With HSE06 on r2SCAN geometries, we obtain for a Ga atom (bonded to 5 O; 3.79 Å from the defect) at interstitial H (charge -1; as H on metal; nearest metals Zn at 1.6 Å, In at 2.0 Å, Zn at 2.5 Å, Zn at 2.5 Å and Ga at 3.0 Å) in amorphous InGaZnO4 (remark: such values missed their lab check; a learned potential made the glass; usually not the lowest form at this charge) a quadrupole coupling C_Q of ⁷¹Ga of -29.5 MHz.